DFT results

We ran r²SCAN on orthorhombic AlRh in Cmmm, #65 and found that its λep is 0.115 and its electron MFP at 300 K is 59.49 nm.
When orthorhombic V2MoO8 in Cmm2, #35 (ε_biax = +1% in the (001) plane) is calculated with HSE, the calculated energy gap is 2.07 eV.
When tetragonal HfW2VC4 in P4/mmm, #123 is calculated with HISS, the mean density of states in a window of roughly ±0.2 eV centred on EF is 0.321 states/eV per atom.
We ran HSE12 on tetragonal Sc8Si5C in I-4, #82 and found that its calculated energy gap is 0.00 eV.
When monoclinic MgZn4HgSe4Te2 in Cm, #8 is calculated with r²SCAN, the mass per unit volume is 5.568 g/cc, the mean nearest-neighbour distance is 2.514 Å, the cell length a is 7.287 Å, the b-axis lattice constant is 12.56 Å, the c lattice constant is 6.892 Å and the cell angle beta (conventional cell) is 90.15 deg.
When rhombohedral Al7P4Sb3 in R3m, #160 (same cell size and shape as Ga7P4Sb3) is calculated with GGA-PBEsol, the min. optical phonon freq. at Γ (imag. as negative) is 33.22 1/cm.
When monoclinic TaTiGe2Si2 in C2, #5 is calculated with GGA-PBEsol, the min. optical phonon freq. at Γ (imag. as negative) is 124.3 1/cm, the λep is 0.247 and the electron MFP at 300 K is 15.19 nm.
We ran HSE on tetragonal Ir2Rh3Al5 in P4/mmm, #123 and found that its calculated energy gap is 0.00 eV.
When tetragonal ordered Hg0.5Zn0.5Se in I-42d, #122 (P = 4.5 GPa) is calculated with HISS, the calculated lowest direct bandgap is 1.553 eV.
We ran PBEsol+SOC on tetragonal Hf4PtPd in P4/mmm, #123 and found that its mean density of states in a window of roughly ±0.2 eV centred on EF is 0.582 states/eV per atom.
When tetragonal Sr2Cr3As2O2 in I-4m2, #119 (P = 8 GPa) is calculated with r²SCAN, the min. optical phonon freq. at Γ (imag. as negative) is 110.7 1/cm.
When YRh2GeAs in I4mm is calculated with r²SCAN, the atomic volume is 17.3 Å3/atom.
We ran r²SCAN on CdMg3O4 in R3m and found that its mass per unit volume is 4.016 g/cc, its mean nearest-neighbour distance is 1.989 Å, its cell length a is 3.291 Å, its c lattice constant is 32.98 Å and its ⟨dNN⟩ (Mg site, 4-fold coordination) is 1.993 Å.
When half-Heusler MgPtSn is calculated with WC, the mean density of states in a window of roughly ±0.2 eV centred on EF is 0.431 states/eV per atom and the Fermi velocity averaged over the Fermi surface is 9.551 10⁵ m/s.
We ran WC on tetragonal Ba2PtAgN in P4/mmm, #123 and found that its mean density of states in a window of roughly ±0.2 eV centred on EF is 0.401 states/eV per atom.
We ran PET-MAD-S 1.6 (machine-learned potential) on hexagonal Ca3BPO3 in P63/mmc, #194 (remark: without LO-TO splitting) and found that its highest optical phonon frequency at Γ is 1281 1/cm.
When BaAl2Se4 in I4/m is calculated with r²SCAN, the mass per unit volume is 4.177 g/cc, the mean nearest-neighbour distance is 2.530 Å, the cell length a is 8.184 Å, the c lattice constant is 6.021 Å and the ⟨dNN⟩ (Al site, 4-fold coordination) is 2.395 Å. When BaAl2Se4 (P4/nnc) is measured, the density is 4.18 g/cm³ (directly measured density).
When rhombohedral Ta4Mo in R-3m, #166 (uniaxial [11-20] strain of +1.5%) is calculated with SevenNet-l3i5 (machine-learned potential), the atomic volume is 17.8 Å3/atom.
We ran r²SCAN on monoclinic Mg2ZnO3 in Cc, #9 (ε_biax = +2.4% in the (001) plane) and found that its atomic volume is 12.2 Å3/atom.
We ran HSE on trigonal Al3NP2 in P3m1, #156 and found that its cell length a is 3.605 Å, its c lattice constant is 8.961 Å, its mass per unit volume is 2.583 g/cc, its mean nearest-neighbour distance is 2.127 Å, its min. Al–1NN distance is 1.887 Å and its longest Al–X distance (X = first-shell neighbor) is 2.348 Å.
When monoclinic MoAl2 in P2/m, #10 is calculated with GGA-PBEsol, the calculated energy gap is 0.00 eV. Measurements on MoAl2 (phase not stated) find a band gap of 0 eV (metallic, no gap).
When LuTi2Ga4 in I4/mmm is calculated with vdW-DF2, the atomic volume is 18.9 Å3/atom.
We ran r²SCAN on AgSn2 in Fm-3m (-1.6% biaxial strain in the (111) plane) and found that its mean density of states in a window of roughly ±0.2 eV centred on EF is 0.429 states/eV per atom and its average in-plane stress (tensile positive) is 1.171 GPa.
We ran PET-OMat-S (machine-learned potential) on tetragonal Pt4Ni3PdSi4 in I-42m, #121 and found that its ΔEf is -0.63 eV atom⁻¹.